Computed values

Li/Si co-substituted wurtzite GaN with cation-site fractions of 8.33% Li and 16.7% Si, stress-free, one quasi-random Ga36Si8Li4N48 cell, uniform polarization reversal through the layered hexagonal structure by r2SCAN+rVV10 (remark: this method missed its lab check; real films switch at far lower fields) -> intrinsic coercive field from the maximum slope of the switching path, forward 48.2 MV/cm, backward intrinsic coercive field (maximum-slope estimate from the switching path) 47.0 MV/cm